DFT results

r2SCAN meta-GGA gives Ca₂Cu₂Zn (C2/c) an electrons per atom (filled shells, Cu 3d) of 9.9, a band centre from the Fermi level (filled shells, Cu 3d) of -3.12 eV, an electrons per atom (filled shells, Zn 3d) of 10 and a band centre from the Fermi level (filled shells, Zn 3d) of -7.25 eV. r2SCAN meta-GGA gives DyRhBi (P6̄2m) an electrons per atom (filled shells, Dy 5d) of 2.1, a band centre from the Fermi level (filled shells, Dy 5d) of -2.67 eV, an electrons per atom (filled shells, Rh 4d) of 8.5, a band centre from the Fermi level (filled shells, Rh 4d) of -2.42 eV, an electrons per atom (filled shells, Bi 6s) of 1.6 and a band centre from the Fermi level (filled shells, Bi 6s) of -11.73 eV. r2SCAN meta-GGA predicts that HfZrIrCu (F4̄3m) has an electrons per atom (filled shells, Cu 3d) of 9.7 and a band centre from the Fermi level (filled shells, Cu 3d) of -3.47 eV. r2SCAN meta-GGA predicts that Sc8CoPd2 (C2/m) has an electrons per atom (filled shells, Sc 3d) of 1.9, a band centre from the Fermi level (filled shells, Sc 3d) of -1.32 eV, an electrons per atom (filled shells, Co 3d) of 7.9, a band centre from the Fermi level (filled shells, Co 3d) of -2.01 eV, an electrons per atom (filled shells, Pd 4d) of 9.2 and a band centre from the Fermi level (filled shells, Pd 4d) of -3.64 eV. r2SCAN meta-GGA gives LiCe₃Pa₃S₈ (R3̄m) an electrons per atom (filled shells, Ce 5d) of 2.1, an electrons per atom (filled shells, Ce 4f) of 1.2, a band centre from the Fermi level (filled shells, Ce 4f) of -0.51 eV, an electrons per atom (filled shells, Pa 6d) of 2.7, an electrons per atom (filled shells, Pa 5f) of 1.8 and a band centre from the Fermi level (filled shells, Pa 5f) of -1.28 eV. r2SCAN meta-GGA predicts that Ba2In17 (R-3m) has an electrons per atom (filled shells, Ba 5p) of 6.0, a band centre from the Fermi level (filled shells, Ba 5p) of -14.53 eV, an electrons per atom (filled shells, In 5s) of 1.3, a band centre from the Fermi level (filled shells, In 5s) of -4.78 eV, an electrons per atom (filled shells, In 5p) of 1.9 and a band centre from the Fermi level (filled shells, In 5p) of -3.38 eV. r2SCAN+rVV10 gives (NH₄)₂ReF₆ (P3̄m1) an electrons per atom (filled shells, N 2p) of 4.2, a band centre from the valence band top (filled shells, N 2p) of -8.91 eV, an electrons per atom (filled shells, H 1s) of 0.4, a band centre from the valence band top (filled shells, H 1s) of -8.97 eV, an electrons per atom (filled shells, Re 5d) of 4.4 and a band centre from the valence band top (filled shells, Re 5d) of -3.43 eV. r2SCAN meta-GGA gives Ni₄Pt₂Ga (P1) an electrons per atom (filled shells, Ni 3d) of 8.8, a band centre from the Fermi level (filled shells, Ni 3d) of -2.00 eV, an electrons per atom (filled shells, Pt 5d) of 9.0, a band centre from the Fermi level (filled shells, Pt 5d) of -3.87 eV, an electrons per atom (filled shells, Ga 4s) of 1.2 and a band centre from the Fermi level (filled shells, Ga 4s) of -7.83 eV. r2SCAN meta-GGA predicts that La₃Y₃Au₄ (Amm2) has an electrons per atom (filled shells, Au 5d) of 9.5 and a band centre from the Fermi level (filled shells, Au 5d) of -5.03 eV. r2SCAN meta-GGA predicts that A15 niobium stannide has an electrons per atom (filled shells, Nb 4d) of 4.3, a band centre from the Fermi level (filled shells, Nb 4d) of -1.74 eV, an electrons per atom (filled shells, Sn 5s) of 1.2, a band centre from the Fermi level (filled shells, Sn 5s) of -8.28 eV, an electrons per atom (filled shells, Sn 5p) of 2.8 and a band centre from the Fermi level (filled shells, Sn 5p) of -3.14 eV. r2SCAN meta-GGA gives TaCu₂Au₃ (P4/mmm) an electrons per atom (filled shells, Ta 5d) of 4.1, a band centre from the Fermi level (filled shells, Ta 5d) of -2.55 eV, an electrons per atom (filled shells, Cu 3d) of 9.8, a band centre from the Fermi level (filled shells, Cu 3d) of -2.56 eV, an electrons per atom (filled shells, Au 5d) of 9.7 and a band centre from the Fermi level (filled shells, Au 5d) of -5.14 eV. r2SCAN meta-GGA predicts that Sr2IrSi2 (C2/m) has an electrons per atom (filled shells, Ir 5d) of 8.2, a band centre from the Fermi level (filled shells, Ir 5d) of -3.13 eV, an electrons per atom (filled shells, Si 3p) of 3.3 and a band centre from the Fermi level (filled shells, Si 3p) of -2.59 eV. r2SCAN meta-GGA predicts that Ca₂Ru₂GeSi (P4mm) has an electrons per atom (filled shells, Ru 4d) of 7.7, a band centre from the Fermi level (filled shells, Ru 4d) of -2.22 eV, an electrons per atom (filled shells, Ge 4s) of 1.5, a band centre from the Fermi level (filled shells, Ge 4s) of -8.97 eV, an electrons per atom (filled shells, Ge 4p) of 3.2 and a band centre from the Fermi level (filled shells, Ge 4p) of -3.00 eV. r2SCAN meta-GGA gives La₃Rh₂Ge₇ (Cmmm) an electrons per atom (filled shells, Ge 4s) of 1.4, a band centre from the Fermi level (filled shells, Ge 4s) of -8.43 eV, an electrons per atom (filled shells, Ge 4p) of 2.6 and a band centre from the Fermi level (filled shells, Ge 4p) of -2.84 eV. r2SCAN+rVV10 gives BaSrSb (F-43m) an electrons per atom (filled shells, Ba 5p) of 6.0, a band centre from the Fermi level (filled shells, Ba 5p) of -14.66 eV, an electrons per atom (filled shells, Sb 5s) of 1.8, a band centre from the Fermi level (filled shells, Sb 5s) of -9.36 eV, an electrons per atom (filled shells, Sb 5p) of 4.9 and a band centre from the Fermi level (filled shells, Sb 5p) of -2.60 eV. r2SCAN meta-GGA predicts that Cr₂NiRh (Pmmn) has an electrons per atom (filled shells, Cr 3d) of 5.0, a band centre from the Fermi level (filled shells, Cr 3d) of -2.16 eV, an electrons per atom (filled shells, Ni 3d) of 8.8, a band centre from the Fermi level (filled shells, Ni 3d) of -2.11 eV, an electrons per atom (filled shells, Rh 4d) of 8.3 and a band centre from the Fermi level (filled shells, Rh 4d) of -3.17 eV. r2SCAN+rVV10 gives IrI₂Cl (C2/m) an electrons per atom (filled shells, Ir 5d) of 7.7, a band centre from the valence band top (filled shells, Ir 5d) of -2.54 eV, an electrons per atom (filled shells, I 5p) of 5.0, a band centre from the valence band top (filled shells, I 5p) of -2.94 eV, an electrons per atom (filled shells, Cl 3p) of 5.3 and a band centre from the valence band top (filled shells, Cl 3p) of -4.08 eV. r2SCAN+rVV10 gives Ni₅CoTe₁₂ (C2/m) an electrons per atom (filled shells, Te 5p) of 4.2 and a band centre from the Fermi level (filled shells, Te 5p) of -3.52 eV. r2SCAN meta-GGA gives Ti3CuGa3 (C2/m) an electrons per atom (filled shells, Ga 4p) of 2.5 and a band centre from the Fermi level (filled shells, Ga 4p) of -3.21 eV. r2SCAN+rVV10 predicts that Rb₃ScPa₂Te₆ (C2/m) has an electrons per atom (filled shells, Rb 4p) of 6.0, a band centre from the Fermi level (filled shells, Rb 4p) of -12.74 eV, an electrons per atom (filled shells, Sc 3d) of 1.7, a band centre from the Fermi level (filled shells, Sc 3d) of -2.72 eV, an electrons per atom (filled shells, Pa 6d) of 2.6 and an electrons per atom (filled shells, Pa 5f) of 1.9. r2SCAN+U gives BaLa₂CoO₅ (Immm) an electrons per atom (filled shells, Co 3d) of 7.2, a band centre from the valence band top (filled shells, Co 3d) of -2.83 eV, an electrons per atom (filled shells, O 2p) of 4.9 and a band centre from the valence band top (filled shells, O 2p) of -2.35 eV. r2SCAN+rVV10 predicts that C₁₀H₁₄MnN₈O₂ (P1̄) has an electrons per atom (filled shells, Mn 3d) of 5.2, a band centre from the valence band top (filled shells, Mn 3d) of -1.64 eV, an electrons per atom (filled shells, C 2p) of 2.4, a band centre from the valence band top (filled shells, C 2p) of -6.09 eV, an electrons per atom (filled shells, O 2p) of 4.7 and a band centre from the valence band top (filled shells, O 2p) of -4.67 eV. r2SCAN+rVV10 gives CuTe2Br (P21/c) an electrons per atom (filled shells, Cu 3d) of 9.8, a band centre from the valence band top (filled shells, Cu 3d) of -1.59 eV, an electrons per atom (filled shells, Te 5s) of 1.9, a band centre from the valence band top (filled shells, Te 5s) of -11.40 eV, an electrons per atom (filled shells, Te 5p) of 4.0 and a band centre from the valence band top (filled shells, Te 5p) of -3.13 eV. r2SCAN+rVV10 gives C₆H₆BIO₂ (P1̄) an electrons per atom (filled shells, C 2p) of 2.9, a band centre from the valence band top (filled shells, C 2p) of -4.34 eV, an electrons per atom (filled shells, H 1s) of 0.6, a band centre from the valence band top (filled shells, H 1s) of -6.07 eV, an electrons per atom (filled shells, B 2p) of 1.3 and a band centre from the valence band top (filled shells, B 2p) of -5.48 eV.